r2SCAN gives a (110) surface slab of Ru$_2$Co$_2$NiSi$_{10}$ (ca. 9 Å thick, in the ordered crystal's own setting) a D(E) averaged from about 0.2 eV below to about 0.2 eV above E$_F$ of 0.377 states/eV per atom.
r2SCAN+D3(BJ) gives V$_2$Ru(10-11) surface (P-3m1) (film thickness 10.7 Å) a work function φ of 3.94 eV.
rev-vdW-DF2 predicts that an isolated sheet of GeI$_2$ (P-3m1) (2 monolayers) has a mean NN distance of 3.017 Å, a height difference Δz between the highest and lowest atoms of 10.50 Å and an average interlayer distance d of 6.969 Å.
DSH predicts that H$_3$SBr (R3m) has a calculated largest spacing between adjacent energy levels near the Fermi level of 6.788 eV and a calculated highest occupied to lowest unoccupied eigenvalue gap of 6.788 eV.
PBEsol gives CsRbTlBi(010) surface (Imm2) (film thickness 9.4 Å) a work function φ of 2.33 eV.
WC gives YGaSe$_2$(11-20) surface (R-3m) (film thickness 6.0 Å) (remark: doubtful: it includes the strain energy of another functional's geometry) a surface energy σ of 0.86 J m⁻².
PBEsol gives NbAu$_2$(11-20) surface (P6/mmm) (film thickness 6.9 Å) a surface energy σ of 2.03 J m⁻².
HSE12s gives Rh at the Nb position (Rh$_\text{Nb}$) in D022 NbAl$_3$ (I4/mmm) (1/9 substitution) a D(E) averaged from about 0.4 eV below to about 0.4 eV above E$_F$ of 0.132 states/eV per atom.
r2SCAN gives Na substituting for Mg in wolframite-type MgWO4 (P2/c) (1 in 4) a cell parameter a of 4.733 Å, a lattice parameter b of 5.777 Å, a unit cell dimension c of 4.983 Å, a mean dopant-site bond length (CN = 6) of 2.245 Å and a change in average atomic volume of 3.862 %.
SOGGA predicts that a (100) surface slab of CaPtAl (thickness ≈ 7 Å) has a D(E) averaged from about 0.2 eV below to about 0.2 eV above E$_F$ of 0.701 states/eV per atom.
HSE06 gives Ge at the Bi position (Ge$_\text{Bi}$) in Ba$_2$Bi$_2$O$_2$Se$_3$ (C2/m) (1/6 substitution) (remark: doubtful: it includes the strain energy of another functional's geometry) an energy of substitution of 0.90 eV.
SOGGA gives Nb$_{10}$Ge$_7$ (P-31m) a D(E) averaged from about 0.4 eV below to about 0.4 eV above E$_F$ of 0.535 states/eV per atom.